ordered Ga0.25Al0.75P0.5Sb0.5 [Cm]
functional: PBEsol
formation energy: -0.28 eV per atom

beta-As2Te3, 2D sheet, 3-layer stack
functional: rVV10
electron affinity: 4.63 eV